DFT results

Task: estimate the HSE result for PdTeO3 in #12.
Answer: calculated Eg^dir 1.76 eV, bandgap calculated with spin–orbit coupling (SOC) 1.76 eV and calculated lowest direct bandgap including spin-orbit interaction 1.76 eV